Computed values

Formula & Symmetry & System & Theory & Remark & Result \\
\hline
cubic Rh & Fm$\bar{3}$m, #225 & vanadium on a lattice site & RPBE & the same calculation in PBEsol missed its lab check & relaxation volume -1.0 Å³; slope of the formation energy with tensile biaxial strain in the (111) plane 22 meV/%; slope of the formation energy with tensile strain under uniaxial stress along [100] 6 meV/% \\
monoclinic ZrO$_{2}$ & - & $\mathrm{F_{O}}$-$\mathrm{N_{O}}$ complex, in its lowest form at each charge & HSEsol & the pair may not be bound; not checked against measurements & relaxation volume (charge +3, Fermi level at the valence band top) 1.7 Å³; relaxation volume (charge +3, Fermi level at the conduction band bottom) 5.0 Å³ \\